Calculated properties

When the ZrAuGa(010) surface in Pnma (8.0 Å film) is calculated with HSE06 hybrid DFT, the density of states within about 0.2 eV of the Fermi level is 0.609 states/eV per atom. When the NbCo(010) surface in Pnma (7.9 Å film) is calculated with HSE06 hybrid DFT, the work function is 4.59 eV. When Ru6CoRhAl8 in Cmmm is calculated with r2SCAN meta-GGA, the density is 7.843 g/cm³, the mean distance to the nearest neighbour is 2.548 Å, the lattice constant a is 5.919 Å, the lattice constant b is 11.90 Å, the lattice constant c is 5.916 Å and the mean distance from Co to its 8 nearest neighbours is 2.536 Å. When a Bi_{Te} center (next to 1 Cd and 3 Hg) in Cd3HgS2Te2 in R3m (1 in 8) is calculated with r2SCAN+D3(BJ) (remark: doubtful: it includes the strain energy of another functional's geometry), the substitution energy is 1.27 eV. When Y2Co4Si3P in P4mm is calculated with r2SCAN meta-GGA, the density of states within about 0.4 eV of the Fermi level is 0.524 states/eV per atom, the spin polarisation near the Fermi level is 12.62 % and the largest spin moment on one atom is 0.678 μB. We ran MACE-MPA-0 (machine-learned potential) on CaCuAs in P-62m and found that its shear modulus (Hill average) is 33.08 GPa, its Young's modulus (Hill average) is 84.65 GPa, its elastic constant C11 is 92.66 GPa, its elastic constant C12 is 45.07 GPa, its elastic constant C13 is 44.52 GPa and its elastic constant C33 is 127.0 GPa. When ScPd7As2 in I4/mmm is calculated with r2SCAN meta-GGA, the volume is 16.3 Å³ per atom. When a V_{H}⁰ center in HCrO2 in Cc (32-atom cell) is calculated with DFT (PBEsol) (remark: doubtful: it relaxed to a cell whose proportions differ from the given one's by over 8%), the net spin moment of the cell is 0.294 μB and the largest spin moment on one atom is 2.383 μB.